formula & symmetry & case & theory & remark & result \\
\hline
MgZnSc4N4F4 & F-43m & - & DFT (PBE) & - & ΔH_mix relative to MgSc2N2F2 (F-43m) and ZnSc2N2F2 (F-43m) -57.87 meV atom⁻¹; polycrystalline Poisson's ratio ν (Hill average) 0.313; polycrystalline P-wave velocity 6.530 km/s; aggregate shear-wave velocity VS 3.407 km/s; elastic Debye temperature θD 479.1 K \\
monoclinic SiGeN2O & No. 9 & - & DFT (PBE) & - & highest Γ-point phonon frequency of the simulation cell 951.9 cm^-1; ΔH_mix relative to Ge2N2O (Imm2) and Si2N2O (Imm2) 6.455 meV atom⁻¹ \\
monoclinic GeSi5N8 & No. 6 & antimony at the silicon position (site 5 of 5), with 20% antimony & r2SCAN0 & - & theoretical HOMO-LUMO gap 1.550 eV; total spin moment ms of the cell 0.998 μ_B; maximum site-projected spin moment 0.307 μ_B \\
monoclinic SnSi2Ge3 & No. 8 & phosphorus at the germanium position (site 6 of 6), with 8.33% phosphorus & DFT (PBEsol) & - & a-axis lattice constant 17.49 Å; b 4.060 Å; cell parameter along the c axis 8.124 Å; avg. dopant–NN distance (4 neighbors) 2.445 Å; relative change in volume per atom -0.427 % \\
rhombohedral Al5PAs4 & No. 160 & neutral vacancy on the aluminum sublattice (site 5 of 5), 30-atom simulation cell & DFT (PBE) & doubtful: the moment doesn't fit the electron count, so bands are partly filled on this k-mesh & theoretical widest band gap in the vicinity of the Fermi level 0.967 eV; theoretical HOMO-LUMO gap 0.000 eV \\
trigonal In3Al3As2Sb4 & No. 156 & neutral vacancy on the aluminum sublattice (site 2 of 3), 48-atom simulation cell & HSE06 hybrid DFT & - & theoretical HOMO-LUMO gap 0.000 eV \\
PtS2 & Pnnm & (001) surface, 7.4 Å film & revPBE & - & electron affinity (EA) 4.0 eV \\
monoclinic Sr2MgB2S6 & No. 12 & - & PET-OMAD-S+D3(BJ) (machine-learned potential) & - & volume per atom 20 Å3/atom \\
trigonal TiMoS2Se2 & No. 156 & neutral interstitial molybdenum, 24-atom simulation cell & RPBE & - & density of states within about 0.4 eV of the Fermi energy 0.527 states/eV per atom \\
zinc-blende GaAs & F-43m & neutral Li interstitial, 32-atom cell, Ga-rich & SevenNet-l3i5 (machine-learned potential) & - & ΔEf -0.3 eV \\
D023 HfAl3 & - & (100) face, 9.8 Å thick film & r2SCAN meta-GGA & - & work function φ 4.4 eV \\
orthorhombic HfTiN2 & No. 59 & (001) face, 15.8 Å thick film & DFT-LDA & - & density of states within about 0.2 eV of the Fermi energy 0.383 states/eV per atom \\
monoclinic ZrGeSi4N8 & No. 12 & - & DFT (PBE) & doubtful: it includes the strain energy of another functional's geometry & ΔH_mix relative to GeSi2N4 (Imma) and ZrSi2N4 (Imma) 30.29 meV atom⁻¹ \\
rhombohedral NiCu3 & No. 166 & (11-20) face, 3.7 Å thick film & SevenNet-0 (machine-learned potential) & - & E_surf 1.7 J/m² \\
trigonal TiSi3C4 & No. 156 & aluminum at the silicon position (site 1 of 3), substituted fraction x = 1/12 & DFT (PBE) & - & ΔE_sub 1.6 eV \\
orthorhombic CaCdZn & No. 46 & - & DFT (PBE) & - & a-axis lattice constant 4.778 Å; b 8.006 Å; cell parameter along the c axis 7.544 Å; density 5.015 g/cm^3; average nearest-neighbour interatomic distance 2.866 Å; minimum interatomic distance 2.642 Å \\